Computed values

Q: What does r2SCAN give for rhombohedral GeI2 in R-3m?
A: The ε∞ is 6.92.

Task: estimate the r2SCAN result for delafossite AgRhO2 in R-3m.
Answer: ε∞ 10.30

Q: What does r2SCAN give for Rb2HgF4 in I4/mmm?
A: The ε∞ is 2.39.

Task: estimate the r2SCAN result for monoclinic Be2B3P7O24 in P2.
Answer: ε∞ 2.51

Task: estimate the r2SCAN result for BeP2O6 in C2221.
Answer: ε∞ 2.20

Q: What does r2SCAN give for monoclinic Y2Ti3MoO12 in P21?
A: The ε∞ is 5.65, the lowest optical phonon frequency is 71 cm-1 and the highest Γ-point phonon frequency including LO–TO splitting is 889 cm-1.

Task: estimate the r2SCAN result for NaBiO2 in C2/c.
Answer: ε∞ 4.76, lowest zone-centre optical mode frequency 75 cm-1, highest Γ-point phonon frequency including LO–TO splitting 590 cm-1 and mean infrared-active phonon frequency 165 cm-1

Q: What does r2SCAN give for monoclinic PaO(IO4) in P21?
A: The ε∞ is 5.32, the lowest zone-centre optical mode frequency is 54 cm-1, the highest Γ-point phonon frequency including LO–TO splitting is 802 cm-1, the mean infrared-active phonon frequency is 112 cm-1 and the ionic contribution to the static dielectric constant is 34.0.

Task: estimate the r2SCAN result for monoclinic VSbO4 in C2/c.
Answer: ε∞ 5.45, lowest optical phonon frequency -57 cm-1 and highest Γ-point phonon frequency including LO–TO splitting 1004 cm-1

Task: estimate the r2SCAN result for Sc3AsO6 in P-3.
Answer: ε∞ 4.12

Q: What does r2SCAN give for orthorhombic BiMoSbO6 in Pca21?
A: The ε∞ is 5.56, the lowest zone-centre optical mode frequency is 41 cm-1, the highest Γ-point phonon frequency including LO–TO splitting is 965 cm-1 and the mean infrared-active phonon frequency is 84 cm-1.

Q: What does r2SCAN give for BaAu2P4 in Fddd?
A: The ε∞ is 11.91.

Task: estimate the r2SCAN result for tetragonal ZnBe3Te4 in P-4m2.
Answer: ε∞ 7.12, lowest zone-centre optical mode frequency 61 cm-1, highest Γ-point phonon frequency including LO–TO splitting 513 cm-1 and polar coupling factor 1/ε(∞) − 1/ε(0) 0.0271

Q: What does r2SCAN give for monoclinic Ca4SmO(BO3)3 in Cm?
A: The ε∞ is 3.04, the lowest zone-centre optical mode frequency is 26 cm-1, the highest Γ-point phonon frequency including LO–TO splitting is 1359 cm-1 and the mean infrared-active phonon frequency is 181 cm-1.

Q: What does r2SCAN give for monoclinic Ca(SCN)2 in C2/c?
A: The ε∞ is 3.51, the lowest zone-centre optical mode frequency is 80 cm-1 and the highest Γ-point phonon frequency including LO–TO splitting is 2127 cm-1.

Q: What does r2SCAN give for Na2(BF4)(BH4) in P3m1?
A: The ε∞ is 1.89, the lowest optical phonon frequency is -78 cm-1 and the highest Γ-point phonon frequency including LO–TO splitting is 2465 cm-1.

Q: What does r2SCAN give for orthorhombic CdCl in Immm?
A: The ε∞ is 4.28.

Task: estimate the r2SCAN result for rhombohedral SrBi2S4 in R-3m.
Answer: ε∞ 8.38

Q: What does r2SCAN give for LiNbO3-type ZnTiO3 in R3c?
A: The ε∞ is 5.52, the lowest zone-centre optical mode frequency is 127 cm-1, the highest Γ-point phonon frequency including LO–TO splitting is 790 cm-1 and the mean infrared-active phonon frequency is 206 cm-1.

Task: estimate the r2SCAN result for eitelite Na2Mg(CO3)2.
Answer: ε∞ 2.41, lowest optical phonon frequency 108 cm-1, highest Γ-point phonon frequency including LO–TO splitting 1591 cm-1 and polar coupling factor 1/ε(∞) − 1/ε(0) 0.266

Q: What does r2SCAN give for K2NiP2 in Cmcm?
A: The ε∞ is 7.27, the lowest optical phonon frequency is 83 cm-1, the highest Γ-point phonon frequency including LO–TO splitting is 503 cm-1, the largest principal refractive index is 3.26 and the mean Born effective charge Z* of nickel is -0.45 e.

Q: What does r2SCAN give for tetragonal HgZnBe2Te4 in I-4?
A: The ε∞ is 8.39.

Task: estimate the r2SCAN result for Li2HfN2 in P-3m1.
Answer: ε∞ 6.43, lowest optical phonon frequency 192 cm-1, highest Γ-point phonon frequency including LO–TO splitting 701 cm-1, largest principal refractive index 2.69 and largest principal value of Z*(Hf) 6.01 e

Task: estimate the r2SCAN result for orthorhombic SnBr2 in Pnma.
Answer: ε∞ 5.48